Simulation summary

formula, space group, case, method, remark, result
B2 nickel monoaluminide, Pm-3m, -, r2SCAN-L, -, "near-Fermi-level density of states (DOS, window half-width ≈ 0.4 eV) 0.435 states/eV per atom"
rhombohedral Ta6Mo, R-3m, "Nb atom occupying a Ta lattice site (next to 3 Mo and 11 Ta), 1 in 24", r2SCAN meta-GGA, -, "near-Fermi-level density of states (DOS, window half-width ≈ 0.4 eV) 1.116 states/eV per atom"
rhombohedral HfPtGa6, R-3m, "Ta atom occupying a Hf lattice site, 12.5% Ta", r2SCAN meta-GGA, -, "near-Fermi-level density of states (DOS, window half-width ≈ 0.4 eV) 0.275 states/eV per atom"
tetragonal LaCu2Zn2, I4/mmm, "Co atom occupying a Cu lattice site, 1 in 10", DFT (PBEsol), -, "near-Fermi-level density of states (DOS, window half-width ≈ 0.4 eV) 0.633 states/eV per atom"
Ba3Mg4Zn4, I-42m, "neutral Mg-on-Zn antisite, 33-atom cell", rev-vdW-DF2, -, "near-Fermi-level density of states (DOS, window half-width ≈ 0.4 eV) 0.774 states/eV per atom"
A15 Nb3Pt, Pm-3n, "Gd atom occupying a Nb lattice site, 1 in 24", r2SCAN meta-GGA, -, "near-Fermi-level density of states (DOS, window half-width ≈ 0.4 eV) 0.966 states/eV per atom; spin polarisation near the Fermi level 0.07 %; net spin magnetic moment per cell 6.656 μB; largest on-site spin moment 7.089 μB"
orthorhombic SnIn2GeP4, Fmm2, "neutral In on the Sn site, 32-atom cell", r2SCAN meta-GGA, -, "near-Fermi-level density of states (DOS, window half-width ≈ 0.4 eV) 0.142 states/eV per atom"
HfTaPd6, P63/mmc, "neutral Pd-on-Ta antisite, 48-atom cell", MS-B86bl, -, "near-Fermi-level density of states (DOS, window half-width ≈ 0.4 eV) 0.277 states/eV per atom"
Ag8CuIn5, P3m1, "Zn substituting for Ag (site 6 of 8), 3.12% Zn", DFT (PBEsol), -, "near-Fermi-level density of states (DOS, window half-width ≈ 0.4 eV) 0.322 states/eV per atom"
orthorhombic CsGaP, Immm, -, HSE03, -, "near-Fermi-level density of states (DOS, window half-width ≈ 0.4 eV) 0.136 states/eV per atom"
UAsSb, P4/nmm, -, PBEsol+SOC, -, "near-Fermi-level density of states (DOS, window half-width ≈ 0.4 eV) 1.503 states/eV per atom; largest on-site spin moment 1.338 μB; highest atom-resolved orbital moment m_L in absolute value 2.112 μB"
rhombohedral Pd3Ni3Ag2AuIn6, R3, -, r2SCAN meta-GGA, -, "near-Fermi-level density of states (DOS, window half-width ≈ 0.4 eV) 0.475 states/eV per atom; alloy formation enthalpy from the P3m1 parent compounds PdNiAuIn2 and PdNiAgIn2 0.999 meV per atom"
NbSn2S4Se2, C2/m, -, r2SCAN+D3(BJ), -, "near-Fermi-level density of states (DOS, window half-width ≈ 0.4 eV) 0.280 states/eV per atom"
trigonal Pt7Cu2, P-31m, -, SOGGA11, -, "near-Fermi-level density of states (DOS, window half-width ≈ 0.4 eV) 1.178 states/eV per atom"
tetragonal NbMo3, P4/mmm, -, MS-B86bl, -, "near-Fermi-level density of states (DOS, window half-width ≈ 0.4 eV) 0.526 states/eV per atom"
cubic Rb2TcCl6 (rubidium hexachlorotechnetate(IV)), Fm-3m, "Br atom occupying a Cl lattice site, 1 in 24", r2SCAN+SOC, -, "near-Fermi-level density of states (DOS, window half-width ≈ 0.4 eV) 0.842 states/eV per atom"
triclinic Hf3Zr2S6Te4, P1, "neutral S-site vacancy (site 4 of 6), 30-atom cell", HSE06+D3(BJ), -, "near-Fermi-level density of states (DOS, window half-width ≈ 0.4 eV) 0.311 states/eV per atom"
Nb2In, I4/mmm, "V substituting for Nb, 1 in 18", r2SCAN meta-GGA, -, "near-Fermi-level density of states (DOS, window half-width ≈ 0.4 eV) 0.811 states/eV per atom"
trigonal VW4CN4, P3m1, "neutral N on the C site, 40-atom cell", r2SCAN meta-GGA, "doubtful: the cells may differ in a second way, such as a distortion that only some of them made, so their differences needn't come from the stated change", "near-Fermi-level density of states (DOS, window half-width ≈ 0.4 eV) 0.384 states/eV per atom"
BaCaZnIn, F-43m, "neutral Ba-on-Ca antisite, 32-atom cell", optB88-vdW, -, "near-Fermi-level density of states (DOS, window half-width ≈ 0.4 eV) 0.728 states/eV per atom"
tetragonal Ir3InAl2, P4/mmm, -, r2SCAN-L, -, "near-Fermi-level density of states (DOS, window half-width ≈ 0.4 eV) 0.254 states/eV per atom"
monoclinic NiAgCu6, Pm, "neutral Cu-site vacancy (next to 4 Ag, 6 Cu and 2 Ni), 32-atom cell", DFT (PBEsol), -, "near-Fermi-level density of states (DOS, window half-width ≈ 0.4 eV) 0.472 states/eV per atom"
cubic TiV3, Fm-3m, "neutral vanadium-site vacancy (next to 4 Ti and 4 V), 32-atom cell", SCAN, -, "near-Fermi-level density of states (DOS, window half-width ≈ 0.4 eV) 1.504 states/eV per atom"
trigonal Ti10Ge7, P-31m, "Mn atom occupying a Ti lattice site (site 2 of 3), 1 in 20", r2SCAN meta-GGA, -, "near-Fermi-level density of states (DOS, window half-width ≈ 0.4 eV) 0.636 states/eV per atom; spin polarisation near the Fermi level 3.36 %; net spin magnetic moment per cell 1.25 μB; largest on-site spin moment 3.378 μB"